First-principles data

Formula  Symmetry  System  Functional  Remark  Result
Ti₄GeC₂Se  P6̄m2  on the lattice of Ti4SnC2Se  DFT-r2SCAN  -  density of states within about 0.2 eV of the Fermi level 0.428 states/eV per atom
Ru6CoIr  Pm-3  -  GAM  -  density of states within about 0.2 eV of the Fermi level 1.359 states/eV per atom; spin polarisation near the Fermi level -15.27 %; largest spin moment on one atom 1.813 μB
Mo2Al3  I4/mmm  +2.4% biaxial strain in the (001) plane, other dimensions held  HISS  -  density of states within about 0.2 eV of the Fermi level 0.276 states/eV per atom; energy relative to the unstrained cell 20.54 meV/atom; mean in-plane stress, positive in tension 8.549 GPa
AgScInAl  Pmmm  -0.75% uniaxial strain along [010]  DFT (LDA)  -  density of states within about 0.2 eV of the Fermi level 0.541 states/eV per atom; mean Fermi velocity 6.040 10⁵ m/s
Co2CuAl3  P4/mmm  -  DFT-r2SCAN  -  density of states within about 0.2 eV of the Fermi level 0.372 states/eV per atom
Sc₂Fe₄SiGeC₂  Amm2  -  DFT-HSE06  doubtful: the average over energy may be far from the value at the Fermi level itself, and can even change the other way  density of states within about 0.2 eV of the Fermi level 0.427 states/eV per atom
Pb₂MnTe₄  R3̄m  -  r2SCAN+rVV10  -  density of states within about 0.2 eV of the Fermi level 0.470 states/eV per atom; spin polarisation near the Fermi level 51.35 %; largest spin moment on one atom 4.049 μB
Fe₄Ni₅  I4/mmm  -  DFT (LDA)  -  density of states within about 0.2 eV of the Fermi level 1.090 states/eV per atom; spin polarisation near the Fermi level -70.14 %; largest spin moment on one atom 2.646 μB
Mg₃PtAg₂  P4/mmm  -  SCAN  -  density of states within about 0.2 eV of the Fermi level 0.310 states/eV per atom
ScIn4  P21/m  on the lattice of YIn4  DFT-r2SCAN  -  density of states within about 0.2 eV of the Fermi level 0.463 states/eV per atom
Rb₃RhO₄  I4/mmm  -  optB88-vdW  -  density of states within about 0.2 eV of the Fermi level 0.533 states/eV per atom; spin polarisation near the Fermi level 98.99 %; largest spin moment on one atom 0.899 μB
Ti₃NiS₆  R3̄  +1.6% biaxial strain in the (0001) plane, other dimensions held  DFT-r2SCAN  -  density of states within about 0.2 eV of the Fermi level 0.355 states/eV per atom; energy relative to the unstrained cell 4.948 meV/atom; mean in-plane stress, positive in tension 3.172 GPa
Zr₃Pd₂NiAl₃  P6̄2m  +1% uniaxial strain along [11-20], other dimensions held  DFT-r2SCAN  -  density of states within about 0.2 eV of the Fermi level 0.396 states/eV per atom; energy relative to the unstrained cell 1.173 meV/atom; uniaxial stress, positive in tension 2.271 GPa
EuPtAl₂  Cmcm  -  DFT-HSE06  -  density of states within about 0.2 eV of the Fermi level 0.404 states/eV per atom; spin polarisation near the Fermi level 11.60 %; largest spin moment on one atom 6.964 μB
CoAu5  P4/mmm  -  OFR2  -  density of states within about 0.2 eV of the Fermi level 0.402 states/eV per atom; spin polarisation near the Fermi level -37.93 %; largest spin moment on one atom 1.895 μB
CrRu2Rh6  C2/m  -  MS-PBEl  -  density of states within about 0.2 eV of the Fermi level 1.057 states/eV per atom
BaPtCdGa2  I-4m2  on the lattice of BaPtZnGa2  DFT-PBEsol  -  density of states within about 0.2 eV of the Fermi level 0.688 states/eV per atom
PtBi  P6₃/mmc  on the lattice of PtSb  DFT-PBEsol  -  density of states within about 0.2 eV of the Fermi level 0.439 states/eV per atom; shear modulus (Hill average) 35.98 GPa; Young's modulus (Hill average) 101.5 GPa; elastic constant C11 220.5 GPa; elastic constant C12 186.7 GPa; elastic constant C13 154.2 GPa
LiAu₂F₆  P321  -  DFT-r2SCAN  -  density of states within about 0.2 eV of the Fermi level 0.362 states/eV per atom
SrPd₂GaAl  I4̄m2  -  TM  -  density of states within about 0.2 eV of the Fermi level 0.501 states/eV per atom
BaIrGa₂  Cmmm  -  DFT-r2SCAN  -  density of states within about 0.2 eV of the Fermi level 0.615 states/eV per atom; energy relative to the Cmcm structure 111.9 meV/atom
Ir₇RhNi₂  P3m1  -  WC  -  density of states within about 0.2 eV of the Fermi level 1.373 states/eV per atom
NbMn₃Te₄  P4̄3m  -  LDA+SOC  -  density of states within about 0.2 eV of the Fermi level 1.128 states/eV per atom; largest spin moment on one atom 3.530 μB; largest orbital moment on one atom, in size 0.059 μB
NbPt2Se4Te2  Cm  -0.5% uniaxial strain along [010]  rev-vdW-DF2  -  density of states within about 0.2 eV of the Fermi level 0.473 states/eV per atom; energy relative to the unstrained cell 0.142 meV/atom; uniaxial stress, positive in tension -0.433 GPa